Computed values

Crystal & Symmetry & Functional & Remark & Result \\
\hline
hexagonal BaCd$_{2}$ & P6/mmm & PET-OMat-S (machine-learned potential) & doubtful: it relaxed to a cell whose proportions differ from the given one's by over 8% & elastic constant C44 10.00 GPa; Poisson's ratio (Hill average) 0.347; longitudinal speed of sound in a polycrystal 2.486 km/s; transverse speed of sound in a polycrystal 1.203 km/s; elastic Debye temperature 123.5 K \\
tetragonal Hf$_{5}$W & P4/mmm & PET-OMat-S (machine-learned potential) & - & elastic constant C44 33.61 GPa; Poisson's ratio (Hill average) 0.363; longitudinal speed of sound in a polycrystal 3.137 km/s; transverse speed of sound in a polycrystal 1.455 km/s; elastic Debye temperature 175.8 K \\
tetragonal TiMoZn$_{4}$ & P4/mmm & MACE-MPA-0 (machine-learned potential) & doubtful: it relaxed to a cell whose proportions differ from the given one's by over 8% & elastic constant C44 95.60 GPa; Poisson's ratio (Hill average) 0.330; longitudinal speed of sound in a polycrystal 5.047 km/s; transverse speed of sound in a polycrystal 2.544 km/s; elastic Debye temperature 347.1 K \\
rhombohedral In$_{2}$Al$_{5}$As$_{6}$Sb & R3m & MACE-MPA-0+D3(BJ) (machine-learned potential) & - & elastic constant C44 22.35 GPa; Poisson's ratio (Hill average) 0.338; Vickers hardness (empirical estimate) 3.969 GPa; longitudinal speed of sound in a polycrystal 4.904 km/s; transverse speed of sound in a polycrystal 2.426 km/s; elastic Debye temperature 277.8 K \\